Simulation summary

Task: estimate the HSE06 result for CuMg2InS4 (I-42m, #121).
Answer: lattice contribution to the thermal conductivity at 300 K, maximum over all directions (Boltzmann transport, HSE06) 8.10 W/(m K)

Task: estimate the r²SCAN result for Cu2MnSe4 (P-3m1, #164).
Answer: computed band gap 0.0 eV

Task: estimate the r²SCAN result for BaSrZrSnO6 (F-43m, #216).
Answer: mean atomic volume 14 Å^3/atom

Task: estimate the HSE06 with independent particles, at long wavelengths result for KMnF4 (P4/mmm, #123).
Answer: long-wavelength birefringence in the independent-particle approximation with HSE06 bands 0.069 and HSE06 independent-particle refractive index in the long-wavelength limit 1.47

Q: What does r²SCAN give for La4Ir2I3 (P-3m1, #164)?
A: The unscreened plasma frequency ωp from the r²SCAN functional is 2.07 eV, the r2SCAN resistivity of a square wire of width 8 nm at 300 K is 120.6 micro-ohm cm, the ρph(77 K) from Ziman's formula with r2SCAN is 35.07 micro-ohm cm, the Drude mean free time of electrons at 300 K from the r2SCAN functional is 7.3 fs, the r2SCAN relative temperature coefficient of the electron-phonon resistivity, d(ln ρ)/dT, at 300 K is 0.340 % per K and the maximum-to-minimum directional resistivity ratio is 72.35.

Task: estimate the r2SCAN+rVV10 result for K2ThS3 (C2/m, #12).
Answer: ΔEf -2.0 eV per atom

Q: What does r²SCAN give for the (100) surface plane of CsCl-type DyCd?
A: The surface energy is 1.2 J/m².

Q: What does r2SCAN, Reuss's bound at 300 K give for La6Ni6P17 (I-43m, #217)?
A: The BR (300 K, r2SCAN) is 102.2 GPa.